Computed values

[r2SCAN+D4] ordered CaOBr0.5Cl0.5 in C2/m (remark: doubtful: it includes the strain energy of another functional's geometry): ΔH_mix relative to CaOCl (C2/m) and CaOBr (C2/m) = -0.996 meV per atom